Calculated properties

At the r2SCAN level, SrAs2 (space group P21/m) shows an E_form of -0.91 eV atom⁻¹.

According to HSE06, ZrIr2SSe5 (space group Cm) (remark: doubtful: it includes the strain energy of another functional's geometry) has an E_form of -0.74 eV atom⁻¹.

At the PET-OMat-S (machine-learned potential) level, Mg6CuZn (space group I4/mmm) shows an E_form of -0.04 eV atom⁻¹.

At the MACE-MPA-0 (machine-learned potential) level, Ti4GaSi (space group I422) shows an E_form of -0.47 eV atom⁻¹.

At the r2SCAN+SOC level, GaGeSb (space group P-3m1) shows an E_form of -0.07 eV atom⁻¹.

At the N12 level, TaGeP (space group No. 129) shows an E_form of -0.61 eV atom⁻¹.

At the BLYP level, MgHfZn (space group No. 129) shows an E_form of -0.17 eV atom⁻¹.

At the HSE06 level, Fr₂NaTlF₆ (space group No. 225) shows an E_form of -2.49 eV atom⁻¹.

According to SCAN, TiIrCu2 (space group P4/mmm) has an E_form of -0.38 eV atom⁻¹.

According to LDA, SnGe3Se3Te (space group Pm) (remark: doubtful: it includes the strain energy of another functional's geometry) has an E_form of -0.17 eV atom⁻¹.

According to PET-OMAD-S (machine-learned potential), Cu₂CdSnTe₄ (space group No. 121) has an E_form of -0.16 eV atom⁻¹.

At the BLYP level, SrAgPdGe₂ (space group No. 119) shows an E_form of -0.47 eV atom⁻¹.

According to HSE06, La₄N₂Te₃ (space group No. 15) has an E_form of -1.81 eV atom⁻¹.

At the OFR2 level, RuWO₅ (space group No. 107) shows an E_form of -1.37 eV atom⁻¹.

According to r2SCAN, Rb₂LiIrI₂Br₄ (space group No. 12) has an E_form of -1.35 eV atom⁻¹.

According to BEEF-vdW, CdNbPd₂ (space group No. 123) has an E_form of -0.33 eV atom⁻¹.